1. CrAsSe (Pca21), spins up-up-down-down: HSE06 hybrid DFT computed band gap 1.72 eV
2. CsY2TlTe4 (P-6m2): WC computed band gap 0.88 eV
3. C₁₁H₈BrN₃O (P-1): RS-DDH computed band gap 4.49 eV
4. MgPt₂Ni (P4/mmm), spins alternating (001) planes: DFT-LDA computed band gap 0.00 eV
5. InYAl₂N₄ (P3m1), +1.5% biaxial strain in the (0001) plane: GW (G0W0@PBEsol) computed band gap 2.24 eV
6. Cs₂NaCrF₆ (Fm-3m): B1WC computed band gap 4.96 eV
7. CsAgO₂ (Pmmm): HSE06 hybrid DFT computed band gap 2.19 eV
8. Fe3PbTe2 (P63/mmc): optB88-vdW computed band gap 0.00 eV
9. PbFCl, ultrathin sheet: HSE06 hybrid DFT computed band gap 4.58 eV
10. Al₅As₃Se₃ (Pmm2): DD-r2SCANH computed band gap 2.35 eV
11. Hg₂Zn₂Se₃Te (C2): HSE06 hybrid DFT computed band gap 0.95 eV
12. Ga₂Al₄P₃As₃ (Pm), -1.5% biaxial strain in the (001) plane: DFT-LDA computed band gap 1.05 eV
13. Rb2AgAuH6 (I4/mmm): HSE06 hybrid DFT computed band gap 2.42 eV
14. Co₃PtNi₂ (I4₁/amd), -1.2% biaxial strain in the (001) plane: DFT (PBEsol) computed band gap 0.00 eV
15. AgGaS2 (P-4m2): HSE06 hybrid DFT computed band gap 1.84 eV; vs experiment: AgGaS2 (I-42d): band gap 2.64 eV (300 K, direct, absorption)
16. Y2HgAl (P4/mmm), on the lattice of Y2ZnAl: HSE12 computed band gap 0.00 eV